Calculated properties

Within HSE, a pair made of arsenic replacing nitrogen and manganese replacing gallium in hexagonal GaN (charge -1, spin 5/2, about C3v symmetry, nucleus: Ga with 3 N at 1.94 to 1.95 Å and 1 As at 2.25 Å, 3.84 Å from the atom with the most spin, mean of 3 alike) (remark: the isotropic part lacks core polarization) is found to have a smallest-magnitude principal value of the ⁶⁹Ga hyperfine tensor of 8.61 MHz, an intermediate-magnitude principal value of the ⁶⁹Ga hyperfine tensor of 9.22 MHz and a ⁶⁹Ga A-tensor eigenvalue of largest magnitude of 11.2 MHz.